Computed values

crystal & space group & case & method & remark & electron affinity [eV] \\
\hline
ordered Sc$_{0.8}$Al$_{0.2}$N & I4/mmm & (110) facet, 8.8 Å film & DFT-PBE & - & 2.98 \\
CaMg2Bi2 & P-3m1 & (0001) surface, 15.2 Å film & PW91 & - & 2.92 \\
CdI2-type HfS$_{2}$ & - & 2D slab, 3 layers & PBE+D3(BJ) & - & 5.21 \\
BiSbSeTe$_{2}$ & R3m & 2D slab, 1 layer & r²SCAN+rVV10 & doubtful & 4.04 \\
MgZnO2 & P-6m2 & (11-20) surface, 8.8 Å film & revPBE+D3(BJ) & - & 3.32 \\
SnGe$_{4}$STe$_{4}$ & Cm & (010) facet, 8.4 Å film & DFT-PBE & - & 4.00 \\
In$_{2}$AlSb$_{3}$ & I$\bar{4}$m2 & (100) facet, 6.9 Å film & PBEsol+D3(BJ) & - & 4.48 \\
SnPtS$_{2}$Se$_{2}$ & - & 2D slab & DFT-r2SCAN & - & 4.80 \\
rhombohedral Bi$_{2}$Se$_{3}$ & - & 2D slab, 2 layers & PBE0@PBE & - & 4.70 \\
ordered InSe$_{0.5}$S$_{0.5}$ & P2$_{1}$/m & 2D slab, 1 layer & PBE+D3(BJ) & - & 3.69 \\
TiSiO4 & I41md & (110) surface, 6.6 Å film & DFT-PBE & - & 5.59 \\
Ga$_{2}$Al$_{2}$SiO$_{8}$ & C2/m & (001) facet, 7.4 Å film & DFT-PBEsol & - & 5.02 \\